H-covered Si(100)-p(2×1) with all dimers doubly occupied (one H per dimer Si), Cu atom (in C5H7CuO2; bonded to 2 O, and to 2 Si of the surface) of the adsorbed product of the step Si-H* + Cu(acac)2 → Si-Cu(acac)* + Hacac, adsorption density 0.85 nm⁻² / HSE06 ΔSCF on r²SCAN+rVV10 geometries (remark: not checked against measurements; the product may have lower forms; less sure for a transition metal in a compound) / core-level Cu 2p3/2 binding-energy shift (relative to Cu bonded to 2 O and 2 C in gaseous Cu(hfac)(vtms)) -2.27 eV
α-cristobalite SiO2(101) with 4.9 single silanols per nm², etch step (*O)3Si(SH) + HF(g) + H2O(g) → (*O)3SiF + H2O(g) + H2S(g) (HF replacing SH, with H2O as the proton's relay), 1.63 nm² cell / HSE06-D3(BJ)//r²SCAN+rVV10 (remark: not checked against measurements) / co-adsorption energy of both molecules before reaction (negative if bound) -1.32 eV